DFT results

PET-OMAD-S (machine-learned potential) gives an ultrathin sheet of S6TiZr2 (uniaxial strain of +1.2% in the sheet plane, transverse to the shortest primitive vector) an energy relative to the unstrained cell of 1.124 meV/atom and a uniaxial stress, positive in tension of 0.822 N/m.

rev-vdW-DF2 gives CuH4P [Cmmm] an energy of formation of 0.49 eV per atom.

PBE+U predicts that Ag2Cd6Gd3 [Im-3m] has a largest spin moment on one atom of 7.120 μB.

WC gives AsPb4 [I4/mmm] a calculated band gap of 0.00 eV.

DFT (PBEsol) predicts that silicon dioxide [I4/mmm] (under an applied pressure of 12 GPa) has a change in volume of -7.891 %.

DFT (PBE) gives BaBiPd2Sb [Pmm2] (biaxially strained by +2.4% in the (001) plane) a longest distance from Pd to its first shell of neighbours of 2.849 Å and a strain normal to the (001) plane of -2.630 %.

DFT (PBEsol) gives HfO8Zr3 [I-42m] an energy of formation of -3.57 eV per atom.

Experiment gives HfSiO4 (amorphous) a band gap of 6.0 eV. PBE0 predicts that HfSiO4 [F-43m] has a calculated band gap of 7.10 eV.

DFT (PBEsol) gives AlGaSb2 [R3m] (biaxially strained by +2.4% in the (0001) plane) an energy relative to the unstrained cell of 11.08 meV/atom and a mean in-plane stress, positive in tension of 2.506 GPa.

DFT-LDA predicts that Ag2Al3 [P-3m1] (-4.5% uniaxial strain along [0001]) has a density of states within about 0.2 eV of the Fermi level of 0.342 states/eV per atom.

DFT (PBE) gives zirconium mononitride [P6_3/mmc] (biaxially strained by -3% in the (0001) plane) a density of states within about 0.2 eV of the Fermi level of 0.305 states/eV per atom, an energy relative to the unstrained cell of 40.02 meV/atom and a mean in-plane stress, positive in tension of -17.92 GPa.

rev-vdW-DF2 predicts that Pd4Se5SnTe5 [P3m1] (-2.25% uniaxial deformation along [1-100]) has a volume of 23.2 Å³ per atom.